Al1 As1 Ga2 P2 (P3m1), at 2 GPa | SCAN | calculated band gap 1.79 eV
TiMoSe3Te (P3m1), on the lattice of WMoSe3Te | DFT-PBEsol | density of states within about 0.2 eV of the Fermi level 0.335 states/eV per atom
2H-tungsten diselenide (P63/mmc), +2% uniaxial strain along [1-100], other dimensions held | HSE06@PBE | calculated band gap 1.26 eV [expt.: WSe2 (P63/mmc): band gap 1.2 eV (n-type)]
Mo1 N2 Nb1 (P-6m2) | DFT-PBE | density of states within about 0.2 eV of the Fermi level 0.473 states/eV per atom | mean Fermi velocity 3.825 10⁵ m/s
ordered Hf0.5Zr0.5O2 (Pmmn) | HSE06@PBE | calculated smallest direct gap 6.279 eV
Ga1 O4 Sr1 Y1 (I4mm) | DFT-PBEsol | mean electron effective mass 0.56 electron masses
Au3TaS2Te2 (Cmm2), -1.6% biaxial strain in the (010) plane | DFT (LDA) | mean electron effective mass 0.25 electron masses
Re1 Se4 V1, nanosheet | DFT-r2SCAN | mean distance to the nearest neighbour 2.476 Å | height between the outermost atoms 3.226 Å | lattice constant a 3.270 Å | lattice constant b 5.695 Å | mean distance from the Se site to its 3 nearest neighbours 2.487 Å
B1 Ga1 P2 (P-4m2), Pmm2 order with 67% unlike pairs | PET-OMat-S (machine-learned potential) | volume 15.9 Å³ per atom
Co2 Pt3 Si10 (I4/mmm), +2.4% biaxial strain in the (001) plane, other dimensions held | DFT-r2SCAN | mean distance to the nearest neighbour 2.412 Å | shortest distance from Si to its first shell of neighbours 2.355 Å | longest distance from Si to its first shell of neighbours 2.795 Å
N2 Nb1 V1 (Pmma) | DFT-PBE | density of states within about 0.2 eV of the Fermi level 0.325 states/eV per atom
InAlAsSb (Pmm2), +0.75% biaxial strain in the (100) plane | DFT-PBE | energy relative to the unstrained cell 0.865 meV/atom | mean in-plane stress, positive in tension 0.636 GPa